Simulation summary

Within HSE06-D3(BJ) on r2SCAN+rVV10 geometries, a 5-layer stack of BN in Ab Bc Ab Ca Ab stacking (stacking written from the bottom layer up, anion sites capitalized) (remark: not checked against measurements) is found to have an electrostatic potential step Δφ across the slab (vacuum above minus below) of -8.8 mV and an out-of-plane 2D polarisation (positive upwards) of -0.078 pC/m.
Within optB86b-vdW, an AcBbA BcCaB-stacked α-In2Se3 bilayer with the fourfold-coordinated sides facing inward (0.5 GPa pressure applied perpendicular to the layers, first letter is the lowest site, anion sites in capitals) (remark: not checked against measurements; a layer's own planes slip at some shifts, so it may keep its form only by symmetry) is found to have an electrostatic potential step Δφ across the slab (vacuum above minus below) of -12.7 mV, a rigid-layer shear mode frequency of 13.8 cm^-1, a rigid-layer LBM frequency of 24.3 cm^-1 and an atom-averaged electrostatic potential of the upper layer minus that of the lower layer of -13.1 mV.
a bilayer of H-MoSTe (S-Mo-Te from the bottom) on WSe2 in AbA BcB stacking (anion positions in capital letters, lowest plane first, strained to remove the lattice mismatch) was studied in rev-vdW-DF2 (remark: not checked against measurements), where its electrostatic potential step Δφ across the slab (vacuum above minus below) equals 1251.0 mV, its rigid-layer shear mode frequency equals 18.3 cm^-1 and its rigid-layer LBM frequency equals 29.1 cm^-1.